{"formula": "the reaction Rh(cyclo[CCHCHCHCH])* → Rh* + cyclo[CCHCHCHCH]* on Rh(111)", "xc": "rev-vdW-DF2", "TS Rh···C distance (bond cleavage) [Å]": 3.44, "abs(ν_imag) at the TS, rigid slab [cm⁻¹]": 21, "Q_ads^TS (Bader, net) [e]": -0.32, "ZPE correction to Ea,fwd [eV]": -0.03}
{"formula": "surface reaction Rh(CH₂CHCH)(CO)₂(a) → Rh(CO)₂(a) + CH₂CHCH(a) on Si-terminated MnP-structured RhSi(011) (axes b < a < c)", "xc": "rev-vdW-DF2", "TS Rh···C distance (bond cleavage) [Å]": 2.71, "abs(ν_imag) at the TS, rigid slab [cm⁻¹]": 40, "Q_ads^TS (Bader, net) [e]": -1.67, "ZPE correction to Ea,fwd [eV]": -0.02}
{"formula": "decomposition of adsorbed Rh(C₂H₄)Cl₂ to adsorbed RhCl₂ and adsorbed C₂H₄ on Al/Rh-terminated RhAl(110)", "xc": "rev-vdW-DF2", "remark": "DFT didn't follow the whole path", "TS Rh···C distance (bond cleavage) [Å]": 2.30, "abs(ν_imag) at the TS, rigid slab [cm⁻¹]": 139, "Q_ads^TS (Bader, net) [e]": -1.45, "ZPE correction to Ea,fwd [eV]": -0.07}